Simulation summary

When orthorhombic BaSrPb2O6 [Imm2] is calculated with DFT (PBEsol) (remark: doubtful), the hole eff. mass (directional harmonic avg.) is 0.919 mₑ.
We ran PET-OMat-S (machine-learned potential) on CuZnS2 [P-4m2] and found that its wavenumber of the lowest-lying optical phonon at the Brillouin zone centre (negative if imaginary) is 89.58 cm^-1.